Calculated properties

r2SCAN+rVV10 gives RbCaTaS₄ (space group P2₁/m, no. 11) a volume of 28.1 Å3/atom.

r2SCAN+rVV10 gives La₂GaTe (space group P4/mmm, no. 123) a DOS at the Fermi level of 0.75 per eV per atom.